Simulation summary

amorphous SiO_x network with stoichiometry x = 1.5 (represented by Si₄₄O₆₆), reaction Si-Si + H2 → Si-H + H-Si of one molecule with one Si-Si bond, at one 2.34 Å bond picked as typical, with the attacked Si bonded to 2 O and 2 Si, and the leaving Si to 4 Si at angles of 96°, 97° and 104° to the bond, with the molecule beside it, before it reacts by r2SCAN+rVV10 (remark: the glass is a bond-switching model) → net atomic charge on the attacked Si (Bader) 1.58 e, Bader charge on the leaving Si atom 0.30 e, q_Bader(attacking H of the molecule) 0.08 e, Bader charge q(H) of the transferred atom -0.09 e
amorphous La2Si2O7, reaction Si-O + HCl → Si-Cl + H-O of one molecule with one Si-O bond, at one 1.63 Å bond picked for a low product, with the attacked Si bonded to 4 O, and the leaving O to 1 Si and 3 La at angles of 86°, 89° and 155° to the bond, before the molecule comes by r2SCAN+rVV10 (remark: a learned potential made the glass) → net atomic charge on the attacked Si (Bader) 3.21 e, Bader charge on the leaving O atom -1.57 e
amorphous silicon oxycarbide with 9% C and no H (modelled as Si42C10O64), reaction Si-O + HBr → Si-Br + H-O of one molecule with one Si-O bond, at one 1.67 Å bond picked for a low product, with the attacked Si bonded to 4 O, and the leaving O to 2 Si at an angle of 133° to the bond, at the transition state by r2SCAN+rVV10 (remark: the glass is a bond-switching model) → net atomic charge on the attacked Si (Bader) 3.18 e, Bader charge on the leaving O atom -1.53 e, Bader charge on the Br atom of the molecule -0.57 e, Bader charge q(H) of the transferred atom 0.54 e
organosilica glass (SiCOH) with equimolar CH3 and Si (model composition Si₂₂C₂₂O₃₃H₆₆), reaction Si-O + CH3OH → Si-OCH3 + H-O of one molecule with one Si-O bond, one 1.64 Å bond screened for a low transition-state energy, first shell of attacked Si: 3 O and 1 C, of leaving O: 2 Si at 127° from the bond, molecule at the site but not yet reacted by r2SCAN+rVV10 (remark: the glass is a bond-switching model) → net atomic charge on the attacked Si (Bader) 3.14 e, Bader charge on the leaving O atom -1.64 e, Bader charge on the O atom of the molecule -1.19 e, Bader charge q(H) of the transferred atom 0.63 e
amorphous SiO₂ network averaging 1/6 OH group per Si atom (model stoichiometry Si₃₆O₇₅H₆), reaction Si-O + HBr → Si-Br + H-O of one molecule with one Si-O bond, at a single Si–O bond (length 1.61 Å) picked for a low-lying product, the Si attacked having 4 O bonded and the O leaving having 2 Si, angled 141° to the bond, molecule beside it, pre-reaction by r2SCAN+rVV10 (remark: the glass is a bond-switching model) → net atomic charge on the attacked Si (Bader) 3.27 e, Bader charge on the leaving O atom -1.64 e, Bader charge on the Br atom of the molecule -0.10 e, Bader charge q(H) of the transferred atom 0.13 e
amorphous SiO_x network with stoichiometry x = 1.75 (represented by Si₄₀O₇₀), reaction Si-O + HCl → Si-Cl + H-O of one molecule with one Si-O bond, at one 1.65 Å bond picked for a low transition state, with the attacked Si bonded to 3 O and 1 Si, and the leaving O to 2 Si at an angle of 146° to the bond, before the molecule comes by r2SCAN+rVV10 (remark: the glass is a bond-switching model) → net atomic charge on the attacked Si (Bader) 2.42 e, Bader charge on the leaving O atom -1.64 e
non-crystalline Si₄O₅N₂, reaction Si-N + HBr → Si-Br + H-N of one molecule with one Si-N bond, at one 1.75 Å bond picked for a low product, with the attacked Si bonded to 2 O and 2 N, and the leaving N to 3 Si at angles of 88° and 137° to the bond, with the molecule beside it, before it reacts by r2SCAN+rVV10 (remark: a learned potential made the glass) → net atomic charge on the attacked Si (Bader) 3.18 e, Bader charge on the leaving N atom -2.32 e, Bader charge on the Br atom of the molecule -0.23 e, Bader charge q(H) of the transferred atom 0.21 e
non-crystalline MgSiO₃, reaction Si-O + HBr → Si-Br + H-O of one molecule with one Si-O bond, after reaction, 1.73 Å bond chosen as representative, attacked SiO_4 site, leaving O bound to 2 Si and 1 Mg at 120° and 132° to the reacting bond by r2SCAN+rVV10 (remark: a learned potential made the glass; other bonds change too; the molecule falls apart with no barrier) → net atomic charge on the attacked Si (Bader) 3.12 e, Bader charge on the leaving O atom -1.52 e, Bader charge on the Br atom of the molecule -0.75 e, Bader charge q(H) of the transferred atom 0.67 e